orthorhombic FeRu2 (Cmcm, no. 63) by r2SCAN => volume 13.0 Å³ per atom
hexagonal WRe4C2N (P-6m2, no. 187) by the RPA on the bulk modulus (on r2SCAN's orbitals) => bulk modulus by the RPA 402 GPa
hexagonal ErMn2 (P63/mmc, no. 194) by r2SCAN => gain of a spin spiral over the lowest collinear order 0.0 meV per magnetic atom, angle from collinear of the spiral's nearest spins that turn 0.00 °, twist of the spin spiral 0 ° per nm
monoclinic AuSnF3 (P21/m, no. 11) by r2SCAN+rVV10 => density 8.24 g/cm³, energy above competing phases 73 meV/atom, cohesive energy 4.03 eV/atom, states at Fermi level 0.06 per eV per atom
Mn2SnSiO6 (P21/c) by r2SCAN+U+rVV10 => density 4.89 g/cm³, energy above competing phases 50 meV/atom
monoclinic Cd3InCr8AsSe3S12 (Pm, no. 6) by r2SCAN => magnetisation 0.49 T, lead of parallel spins over the best other order 6 meV per magnetic atom
LiIn3 (Pnma) by r2SCAN => formation energy -0.16 eV per atom
hexagonal MoS2 (P-62c, no. 190) by r2SCAN+D4 => magnetic moment 0.00 μB per atom
cubic Mn5Te8 (F-43m, no. 216) by r2SCAN => shear modulus 13 GPa, Young's modulus 35 GPa
triclinic Ag2Co(SO4)F3 (P1, no. 1) by r2SCAN => density 5.03 g/cm³, energy above competing phases 36 meV/atom, cohesive energy 3.85 eV/atom
orthorhombic Pb2TiO5 (Pnma, no. 62) by r2SCAN+rVV10 => calculated least direct gap 1.36 eV
TiRuO4 (I41md) by r2SCANh => formation energy -2.25 eV per atom
Ag2CdAt4 (I-42m) by r2SCAN+rVV10 (remark: with spin-orbit coupling) => energy above competing phases 50 meV/atom
orthorhombic Th2Sc (Immm, no. 71) by r2SCAN => formation energy 0.03 eV per atom
TiTa2FeCoGeC3 (P4mm) by PBEsol => shear modulus 147 GPa, Young's modulus 371 GPa
MnFe5Pt2 (P-4m2) by r2SCAN => magnetic moment 2.37 μB per atom
orthorhombic NbV3Pd8 (Pmmm, no. 47) by r2SCAN => bulk modulus 184 GPa
NiNb3S6 (P6322) by r2SCAN => density 5.04 g/cm³, energy above competing phases -9 meV/atom, cohesive energy 5.36 eV/atom, states at Fermi level 0.30 per eV per atom; vs experimental value: density 5.15 g/cm³ (X-ray)
monoclinic Ag2Zn2SiO5 (P21/c, no. 14) by r2SCAN => density 5.88 g/cm³, energy above competing phases 57 meV/atom, cohesive energy 4.33 eV/atom
tetragonal MgGa2SiAs4 (P-42m, no. 111) by r2SCAN+rVV10 => bulk modulus 70 GPa
Fe11Co2Rh3 (Pm-3m) by r2SCAN => bulk modulus 203 GPa
hexagonal CrB5 (P-6m2, no. 187) by r2SCAN => formation energy -0.14 eV per atom
Cu2MnHfS4 (C2/m) by r2SCAN+rVV10 => volume 18.1 Å³ per atom
Mn2Sb2O7 (Fd-3m) by r2SCAN+U => calculated band gap 0.85 eV